Calculated properties

DD-PBE0 on HSE06 geometries predicts that C on Si's site next to interstitial O in α-quartz SiO2 [P3221] (charge +1, spin 1/2, about C1 symmetry, nucleus: O with 1 O at 1.33 Å and 1 Si at 1.71 Å, 1.33 Å from the atom with the most spin) has an isotropic ¹⁷O hyperfine coupling a of -33.2 MHz, an axial ¹⁷O hyperfine coupling b (A∥ = a + 2b) of -45.1 MHz, a quadrupole coupling eQVzz/h of ¹⁷O of -13.4 MHz and a net spin on the atom (in its Voronoi cell) of 0.223 electrons. DD-PBE0 on HSE06 geometries predicts that Ni on Ga's site in beta-Ga2O3 [C2/m] (charge -1, spin 1, on the Ga site with 6 O at a mean 2.00 Å, about Cs symmetry, nucleus: O with 2 Ga at 1.80 Å and 1 Ni at 2.01 Å, 2.01 Å from the atom with the most spin) has an isotropic ¹⁷O hyperfine coupling a of -28.5 MHz, an axial ¹⁷O hyperfine coupling b (A∥ = a + 2b) of -3.30 MHz, a quadrupole coupling eQVzz/h of ¹⁷O of 6.50 MHz and a net spin on the atom (in its Voronoi cell) of 0.029 electrons. HSE predicts that a Fe-on-Hf substitution in hafnium zirconium oxide HfZrO4 [Pc] (polar orthorhombic phase, Hf and Zr in alternate (001) planes, charge 0, spin 3, about C1 symmetry, nucleus: O with 1 Fe at 2.08 Å, 2 Zr at 2.11 to 2.24 Å and 1 Hf at 2.23 Å, 2.08 Å from the atom with the most spin) (remark: a lower, rearranged state exists) has an isotropic ¹⁷O hyperfine coupling a of -8.25 MHz, an axial ¹⁷O hyperfine coupling b (A∥ = a + 2b) of -2.47 MHz, a quadrupole coupling eQVzz/h of ¹⁷O of -1.39 MHz, a field-gradient asymmetry η of 0.55, a net spin on the atom (in its Voronoi cell) of 0.101 electrons and a net s spin on the atom (in its PAW sphere) of 0.006 electrons. r2SCAN on HSE06 geometries predicts that a Mn-on-Hf substitution in monoclinic HfO2 [P2_1/c] (charge -2, spin 5/2, about C1 symmetry, nucleus: O with 3 Hf at 2.10 to 2.19 Å and 1 Mn at 2.22 Å, 2.22 Å from the atom with the most spin, mean of 2 alike) (remark: in a test radical the isotropic part was over 25% off the all-electron value) has an isotropic ¹⁷O hyperfine coupling a of -7.18 MHz and an axial ¹⁷O hyperfine coupling b (A∥ = a + 2b) of -0.99 MHz. DD-PBE0 on HSE06 geometries predicts that an oxygen–indium divacancy (V_O–V_In) in bixbyite In2O3 [Ia-3] (charge 0, spin 1/2, on the In site with 6 O at a mean 2.19 Å, about C1 symmetry, nucleus: O with 4 In at 2.18 to 2.24 Å, 2.66 Å from the atom with the most spin) (remark: this charge is never the stable one) has an isotropic ¹⁷O hyperfine coupling a of -11.7 MHz, an axial ¹⁷O hyperfine coupling b (A∥ = a + 2b) of -11.2 MHz, a quadrupole coupling eQVzz/h of ¹⁷O of -0.96 MHz and a net spin on the atom (in its Voronoi cell) of 0.060 electrons. r2SCAN on HSE06 geometries predicts that a N-on-O substitution in sapphire (Al2O3) (charge 0, spin 1/2, about C2 symmetry, nucleus: O with 4 Al at 1.85 to 1.98 Å, 2.73 Å from the atom with the most spin, mean of 2 alike) (remark: in a test radical the isotropic part was over 25% off the all-electron value) has an isotropic ¹⁷O hyperfine coupling a of -2.47 MHz and an axial ¹⁷O hyperfine coupling b (A∥ = a + 2b) of -2.66 MHz. DD-PBE0 on HSE06 geometries predicts that the vacancy-N pair (V_In–N_O) in indium gallium zinc oxide InGaZnO4 [P2/m] (Ga and Zn ordered in rows, charge 0, spin 1, on the In site with 6 O at a mean 2.19 Å and the O site with 1 Ga and 3 In at a mean 2.15 Å, about C1 symmetry, nucleus: O with 1 N at 1.23 Å, part of the defect, 1.23 Å from the atom with the most spin) has an isotropic ¹⁷O hyperfine coupling a of -34.6 MHz, an axial ¹⁷O hyperfine coupling b (A∥ = a + 2b) of 39.6 MHz, a quadrupole coupling eQVzz/h of ¹⁷O of -5.53 MHz and a net spin on the atom (in its Voronoi cell) of 0.856 electrons. PBEsol on HSE06 geometries predicts that Sb on Zr's site in monoclinic ZrO2 [P21/c] (charge 0, spin 1/2, about C1 symmetry, nucleus: O with 3 Zr at 2.11 to 2.22 Å, 2.55 Å from the atom with the most spin) (remark: this charge is never the stable one) has an isotropic ¹⁷O hyperfine coupling a of -13.4 MHz, an axial ¹⁷O hyperfine coupling b (A∥ = a + 2b) of -6.24 MHz and a net spin on the atom (in its Voronoi cell) of 0.046 electrons. DD-PBE0 on HSE06 geometries gives a Cu-on-Ti substitution in rutile (TiO2) (charge -2, spin 1/2, about C2h symmetry, nucleus: O with 2 Ti at 1.85 Å and 1 Cu at 2.09 Å, 2.09 Å from the atom with the most spin, mean of 2 alike) an isotropic ¹⁷O hyperfine coupling a of -8.07 MHz, an axial ¹⁷O hyperfine coupling b (A∥ = a + 2b) of -2.37 MHz, a quadrupole coupling eQVzz/h of ¹⁷O of -1.82 MHz and a net spin on the atom (in its Voronoi cell) of 0.009 electrons. DD-PBE0 on HSE06 geometries gives the O vacancy in hexagonal La2O3 [P-3m1] (charge -2, spin 1, on the O site with 4 La at a mean 2.39 Å, about C3v symmetry, nucleus: O with 4 La at 2.34 to 2.43 Å, 4.64 Å from the atom with the most spin, mean of 3 alike) an isotropic ¹⁷O hyperfine coupling a of -0.75 MHz, an axial ¹⁷O hyperfine coupling b (A∥ = a + 2b) of -0.93 MHz, a quadrupole coupling eQVzz/h of ¹⁷O of -0.62 MHz and a net spin on the atom (in its Voronoi cell) of 0.033 electrons. r2SCAN on HSE06 geometries gives a Pt-on-Zn substitution in zinc oxide ZnO (charge +1, spin 1/2, about Cs symmetry, nucleus: O with 4 Zn at 1.97 to 1.98 Å, 5.2 Å from the atom with the most spin, mean of 2 alike) (remark: rough, as it's sensitive to the k-mesh; in a test radical the isotropic part was over 25% off the all-electron value) an isotropic ¹⁷O hyperfine coupling a of -6.10 MHz and an axial ¹⁷O hyperfine coupling b (A∥ = a + 2b) of -1.50 MHz. DD-PBE0 on HSE06 geometries gives a vacancy of N next to a vacancy of Si in Si2N2O [Cmc21] (charge 0, spin 1/2, about C1 symmetry, nucleus: O with 2 Si at 1.66 Å, 3.0 Å from the atom with the most spin) an isotropic ¹⁷O hyperfine coupling a of -7.32 MHz, an axial ¹⁷O hyperfine coupling b (A∥ = a + 2b) of -1.65 MHz, a quadrupole coupling eQVzz/h of ¹⁷O of -5.62 MHz and a net spin on the atom (in its Voronoi cell) of 0.010 electrons.